Calculated properties

At the spin-polarized r2SCAN+rVV10 on geometries relaxed without spin level, a shorted capacitor of tetragonal (P42/nmc) Hf0.5Zr0.5O2 (100) between O-ended IrO2(100) electrodes (8 cation planes thick, ordered alloy, clamped to the polar phase's lattice, pseudocubic indices, fourfold axis in the plane along the polar phase's long axis, rutile IrO2 strained to fit the film, abrupt single-domain model) (remark: not checked against measurements; an electrode reconstructed; the reference film became distorted at an interface) shows an energy relative to the same capacitor with a polar film of -15 meV per formula unit.

At the r2SCAN+rVV10 level, a short-circuited Pt(110)/ZrO₂(001)/Pt(110) capacitor with a monoclinic (P21/c) film (8 cation planes, clamped to the polar-phase lattice, diad axis a along the polar phase's long axis, fcc platinum electrodes lattice-matched to the film, ideally abrupt, monodomain) (remark: not checked against measurements; the electrode is strained by up to 5.3%; an electrode reconstructed; an electrode reconstructed in the reference capacitor) shows an energy relative to the same capacitor with a polar film of -14 meV per formula unit and a part of the energy relative to the polar capacitor that comes from the two interfaces and the field of 0.15 J/m².

At the PBEsol on r2SCAN+rVV10 geometries level, a shorted capacitor of monoclinic (P21/c) Hf0.5Zr0.5O2 (001) between Ni(001) electrodes (8 cation planes thick, ordered alloy, clamped to the polar phase's lattice, twofold axis a along the polar phase's long axis, fcc Ni strained to fit the film, abrupt single-domain model) (remark: not checked against measurements) shows an energy relative to the same capacitor with a polar film of -65 meV per formula unit and a part of the energy relative to the polar capacitor that comes from the two interfaces and the field of -0.16 J/m².

At the r2SCAN+rVV10 level, a shorted Ru(0001)/t-HfO₂(100) (P42/nmc)/Ru(0001) capacitor (8 cation planes thick, clamped to the polar phase's lattice, pseudocubic indices, fourfold axis in the plane along the polar phase's long axis, hcp Ru strained to fit the film, abrupt single-domain model) (remark: not checked against measurements; the electrode is strained by up to 6.4%; the film's middle turned polar) shows an energy relative to the same capacitor with a polar film of 71 meV per formula unit.